tetragonal Y2Rh5B2Sb [P4/mbm]
functional: r²SCAN
interband imaginary permittivity ε″ at 0.5 eV: 40
interband imaginary permittivity ε″ at 0.75 eV: 31
interband imaginary permittivity ε″ at 1 eV: 26
interband imaginary permittivity ε″ at 1.25 eV: 24
interband imaginary permittivity ε″ at 1.5 eV: 20
interband imaginary permittivity ε″ at 2 eV: 17